Calculated properties

compound; case; theory; remark; result
an O vacancy with added F near the interface of HfO2 on Si(001); 1.1 Å into the amorphous HfO2 from interface 1, the upper (001) face of Si against HfO2; DFT-r2SCAN; "one site in one model; includes a wider rearrangement of the stack; the same calculation in HSE06 missed its lab check"; thermodynamic transition level ε(+1/-1) relative to the Si valence band maximum 0.72 eV
interstitial C in the Si4O5N2/Si(001) interface region; 0.7 Å into the Si from interface 2, bonded to 1 H + 3 Si at charge +2, bonded to 3 Si at charge -2; HISS; "one site in one model; one charge is only metastable; includes a wider rearrangement of the stack; its rebonding leaves an atom further out short of a bond; not converged with the cell's size; the same calculation in HSE06 missed its lab check"; thermodynamic transition level ε(-1/-2) relative to the Si valence band maximum 1.87 eV
silicon vacancy close to the Si(001)/Si2N2O interface; 7.8 Å from interface 1 into the Si, bonded to 4 Si atoms; DFT-HSE06; "one site in one model; one charge is only metastable; a nearby site is lower; a lower state of another sort isn't counted; this method missed its lab check"; "thermodynamic transition level ε(+2/+1) relative to the Si valence band maximum -0.09 eV; separation of the Si conduction-band bottom from the +2/+1 charge-state transition level, E_CBM − ε 1.22 eV; Et − Ev (+2/+1), a-Si2N2O 1.39 eV; depth of the (+2/+1) defect level below the conduction band edge of amorphous Si2N2O 3.62 eV"
interstitial O in the HfSiO4/Si(001) interface region; 0.8 Å into the Si from interface 2, the lower (001) face of Si against HfSiO4, bonded to 2 Si at charge 0, bonded to 1 Hf + 1 Si at charge -2; TASK; "one site in one model; includes a wider rearrangement of the stack; the defect moves or rebonds away from this site; its depth differs with its charge; the same calculation in HSE06 missed its lab check"; thermodynamic transition level ε(0/-2) relative to the Si valence band maximum 0.95 eV
an O vacancy with added N near the interface of SiO2 on Si(001) (model 2); 0.8 Å into the Si from interface 1; DFT-HSE06; "one site in one model; one charge is only metastable; includes a wider rearrangement of the stack; its depth differs with its charge; this method missed its lab check"; thermodynamic transition level ε(0/-1) relative to the Si valence band maximum 1.18 eV
an N vacancy with added 2 H near the interface of Si3N4 on Si(001); 3.7 Å into the amorphous Si3N4 from interface 1; DFT-r2SCAN; "one site in one model; one charge is only metastable; the passivant doesn't stay bonded at the defect; the same calculation in HSE06 missed its lab check"; thermodynamic transition level ε(+1/0) relative to the Si valence band maximum 1.32 eV
near-interface O vacancy in Al2O3/Si(001); 1.0 Å deep in amorphous Al2O3, measured from interface 2, the lower (001) face of Si, at a site with 2 Al and 1 Si nearest neighbours; HISS; "one site in one model; a metastable level in HSE06; a lower structure may be missing; the same calculation in HSE06 missed its lab check"; thermodynamic transition level ε(+2/+1) relative to the Si valence band maximum 0.08 eV
an O vacancy near the interface of Hf0.5Zr0.5O2/SiO2 on Si(001); 0.9 Å into the amorphous SiO2 from interface 2, the first interface of SiO2 with Hf0.5Zr0.5O2, at a site bonded to 1 Si + 1 Zr; DFT-r2SCAN; "one site in one model; one charge is only metastable; the same calculation in HSE06 missed its lab check"; thermodynamic transition level ε(+1/0) relative to the Si valence band maximum -0.21 eV